Simulation summary

gaseous Ti(MeCp)I3⁻, doublet, anion of: triiodo(methylcyclopentadienyl)titanium; ωB97X-D3(BJ); smallest I-Ti-MeCp angle 113 degrees; largest I-Ti-MeCp angle 120 degrees